Computed values

Q: What does HSE06 hybrid DFT give for Hf migration by the vacancy mechanism in rutile GeO2 (P42/mnm) (path: the lowest for long-range travel along one line, on Ge's site, paired with a vacancy of Ge, charge -4) (remark: not checked against measurements)?
A: The migration energy is 3.37 eV.

Q: What does PBEsol on r2SCAN geometries give for W migration by the vacancy mechanism in NbSi2 (P6222) (on Nb's site, paired with a vacancy of Nb) (remark: not checked against measurements; activation energies built on it missed their lab check)?
A: The migration barrier in all three dimensions is 5.41 eV and the E$_{saddle}$,max (solute hops) − E$_{min}$ (solute–vacancy pair) is 5.41 eV.

Q: What does PBEsol on r2SCAN geometries give for vanadium interstitial migration in AlTiN$_2$ (I4$_1$/amd) (alloy with ordered site occupancies) (remark: not checked against measurements; a lower, disordered structure isn't counted)?
A: The diffusion barrier along [001] is 0.79 eV, the migration barrier in all three dimensions is 0.89 eV and the solution energy at the highest saddle point, relative to bulk V is 8.86 eV.

Task: estimate the r2SCAN meta-GGA result for Re interstitial migration in TiSi$_2$ (Cmcm) (b > c > a) (remark: not checked against measurements).
Answer: diffusion barrier along [100] 3.19 eV, migration barrier within the (010) plane 3.23 eV, upper bound on the migration barrier for three-dimensional diffusion 4.25 eV and solution energy at the highest saddle point, relative to bulk Re 5.81 eV

Task: estimate the RPBE result for diffusion of the pair of substitutional B and a vacancy on Si sites along the coincidence interface of tetragonal MoSi2(110) with N-terminated TiN(111) (domain-matched at 4:9 surface unit cells, 0.1° twist, TiN carrying strains of 0.9% and 0.6%) (remark: the same calculation in r2SCAN missed its lab check; an idealized interface).
Answer: diffusion barrier along [$\bar{1}$11] 1.89 eV, in-plane diffusion barrier ⊥ [$\bar{1}$11] 1.89 eV, excess migration barrier over bulk for the easiest direction 1.33 eV and migration barrier in the easiest direction minus the bulk's, plus the segregation energy -0.76 eV

Task: estimate the DFT (PBEsol) result for diffusion of the interstitial H along the coincidence interface of B20 CoSi(001) with Ti-terminated TiN(111) (matched at 6:15 surface cells, rotated by 0°, TiN strained by 1.5% and -2.4%) (remark: the same calculation in r2SCAN missed its lab check; an idealized interface; not relaxed in its magnetic state; the interface was relaxed in a higher electronic state).
Answer: diffusion barrier along [100] 0.76 eV, diffusion barrier along [010] 0.86 eV, excess migration barrier over bulk for the easiest direction -0.22 eV and migration barrier in the easiest direction minus the bulk's, plus the segregation energy -1.27 eV

Task: estimate the RPBE on r2SCAN geometries result for vacancy-assisted Hf migration in TaN (P$\bar{6}$2m) (on the Ta sublattice, in a pair with one Ta vacancy) (remark: not checked against measurements; activation energies built on it missed their lab check).
Answer: migration barrier within the (001) plane 3.43 eV, upper bound on the migration barrier for three-dimensional diffusion 3.79 eV and E$_{saddle}$,max (solute hops) − E$_{min}$ (solute–vacancy pair) 2.86 eV

Q: What does PBEsol on r2SCAN geometries give for vacancy-assisted Li migration in W (Pm$\bar{3}$n) (on the W sublattice, in a pair with one W vacancy) (remark: not checked against measurements)?
A: The diffusion barrier along [010] is 2.48 eV, the upper bound on the migration barrier for three-dimensional diffusion is 2.50 eV, the E$_{saddle}$,max (solute hops) − E$_{min}$ (solute–vacancy pair) is 2.06 eV and the vacancy–solute binding energy, positive for attraction is 0.19 eV.

Task: estimate the r2SCAN meta-GGA result for vacancy-assisted Nb migration in Al$_2$Pt (Fm$\bar{3}$m) (on the Al sublattice, in a pair with one Al vacancy) (remark: not checked against measurements; activation energies built on it missed their lab check).
Answer: migration barrier in all three dimensions 1.24 eV and E$_{saddle}$,max (solute hops) − E$_{min}$ (solute–vacancy pair) 1.24 eV

Q: What does HSE06 hybrid DFT give for As interstitial migration in zircon (ZrSiO$_4$) (path: the lowest for long-range travel along one line, charge +3) (remark: not checked against measurements)?
A: The migration energy is 1.51 eV.

Q: What does optB86b-vdW on r2SCAN geometries give for W migration by the vacancy mechanism in IrSi (Pnma) (on Ir's site, paired with a vacancy of Ir, axes b < a < c) (remark: not checked against measurements; a lower path may be missing; activation energies built on it missed their lab check)?
A: The diffusion barrier along [010] is 3.12 eV, the upper-bound migration barrier for diffusion in the (100) plane is 3.12 eV, the upper bound on the migration barrier for three-dimensional diffusion is 3.24 eV and the E$_{saddle}$,max (solute hops) − E$_{min}$ (solute–vacancy pair) is 3.12 eV.

Task: estimate the optB86b-vdW on r2SCAN geometries result for vacancy-assisted K migration in TiB$_2$ (P6/mmm) (on the Ti sublattice, in a pair with one Ti vacancy) (remark: not checked against measurements; activation energies built on it missed their lab check).
Answer: migration barrier within the (001) plane 5.09 eV, upper bound on the migration barrier for three-dimensional diffusion 8.33 eV and E$_{saddle}$,max (solute hops) − E$_{min}$ (solute–vacancy pair) 1.43 eV

Task: estimate the PBEsol on r2SCAN geometries result for vacancy-assisted Co migration in Al$_3$Ru$_2$ (I4/mmm) (on the Al sublattice, in a pair with one Al vacancy) (remark: not checked against measurements; an upper bound; activation energies built on it missed their lab check).
Answer: migration barrier within the (001) plane 0.93 eV, upper bound on the migration barrier for three-dimensional diffusion 3.15 eV and E$_{saddle}$,max (solute hops) − E$_{min}$ (solute–vacancy pair) 0.49 eV

Task: estimate the PBEsol on r2SCAN geometries result for vacancy-assisted Os migration in TiN (Fm$\bar{3}$m) (on the N sublattice, in a pair with one N vacancy) (remark: not checked against measurements; activation energies built on it missed their lab check).
Answer: migration barrier in all three dimensions 2.46 eV and E$_{saddle}$,max (solute hops) − E$_{min}$ (solute–vacancy pair) 0.55 eV

Q: What does r2SCAN meta-GGA give for Au migration by the interstitial mechanism in zinc-blende ZnS (F-43m) (path: the lowest for long-range travel, charge +1) (remark: not checked against measurements)?
A: The migration energy is 0.74 eV, the pressure derivative of the migration barrier, dE_m/dP is -4.8 Å3, the dE_m/dε for in-plane biaxial strain, (001) plane (ε > 0 in tension, min. over orientations) is 10 meV/%, the rate of change of the diffusion barrier with equibiaxial tensile strain in the (001) plane, highest value over orientations is 23 meV/%, the min. dE_m/dε over orientations (uniaxial stress ∥ [110], tensile ε > 0) is -37 meV/% and the (∂E$_m$/∂ε)_max over orientations, uniaxial stress along [110], tension positive is 48 meV/%.

Task: estimate the PBEsol on r2SCAN geometries result for Cu migration by the vacancy mechanism in RuSi (Pm-3m) (on Si's site, paired with a vacancy of Si) (remark: not checked against measurements; activation energies built on it missed their lab check).
Answer: migration barrier in all three dimensions 2.25 eV and E$_{saddle}$,max (solute hops) − E$_{min}$ (solute–vacancy pair) 2.25 eV